Simulation summary

formula	symmetry	theory	result
InWO₄F	C2/m	r²SCAN + spin-orbit coupling	VB spin splitting 0.00 meV; coefficient α of the SOC-induced valence-band spin splitting 0.00 eV Å; spin-orbit-induced spin splitting in the conduction band 0.00 meV; conduction-band spin-splitting constant α 0.00 eV Å
CaB₃O₄(OH)₃·H₂O	P2₁	r²SCAN + spin-orbit coupling	VB spin splitting 1 meV; spin-orbit-induced spin splitting in the conduction band 0.00 meV
SrYBO₄	P2₁/m	r²SCAN + spin-orbit coupling	VB spin splitting 0.00 meV; coefficient α of the SOC-induced valence-band spin splitting 0.00 eV Å; spin-orbit-induced spin splitting in the conduction band 0.00 meV; conduction-band spin-splitting constant α 0.00 eV Å
LiTlThCl₆	P3̄1c	r²SCAN + spin-orbit coupling	VB spin splitting 0.00 meV; coefficient α of the SOC-induced valence-band spin splitting 0.00 eV Å; spin-orbit-induced spin splitting in the conduction band 0.00 meV; conduction-band spin-splitting constant α 0.00 eV Å
KZn₂Br₅	P2₁/m	r²SCAN + spin-orbit coupling	VB spin splitting 0.00 meV; coefficient α of the SOC-induced valence-band spin splitting 0.00 eV Å; spin-orbit-induced spin splitting in the conduction band 0.00 meV; conduction-band spin-splitting constant α 0.00 eV Å
K2GaAlSe4	I-4	r²SCAN + spin-orbit coupling	VB spin splitting 9 meV; coefficient α of the SOC-induced valence-band spin splitting 0.17 eV Å; spin-orbit-induced spin splitting in the conduction band 0.00 meV
Cs4Hg3Cl10	I4/mmm	r²SCAN + spin-orbit coupling	VB spin splitting 0.00 meV; coefficient α of the SOC-induced valence-band spin splitting 0.00 eV Å; spin-orbit-induced spin splitting in the conduction band 0.00 meV; conduction-band spin-splitting constant α 0.00 eV Å
MgAsS₂Br	C2/m	r²SCAN + spin-orbit coupling	VB spin splitting 0.00 meV; coefficient α of the SOC-induced valence-band spin splitting 0.00 eV Å; spin-orbit-induced spin splitting in the conduction band 0.00 meV; conduction-band spin-splitting constant α 0.00 eV Å